r²SCAN predicts that monoclinic K2LaYO4 (space group P2/m) (applied [010]–[001] shear of +2.25%) has a lowest ω_opt(Γ) (< 0 if imaginary) of 86.67 cm^-1, an average electronic part of the relative permittivity of 3.415 and a long-wavelength refractive index n∞ averaged over polarisation directions of 1.848.